{"compound": "ZnBeTe2", "space_group": "R3m", "method": "HSE06 with spin-orbit coupling", "excess of the least direct gap over the band gap by HSE06 with spin-orbit coupling [eV]": 0.44, "narrowing of HSE06's band gap by spin-orbit coupling [eV]": 0.32}
{"compound": "Sn2TeS", "space_group": "P2_1/m", "method": "HSE06 with spin-orbit coupling", "excess of the least direct gap over the band gap by HSE06 with spin-orbit coupling [eV]": 0.14, "narrowing of HSE06's band gap by spin-orbit coupling [eV]": 0.04}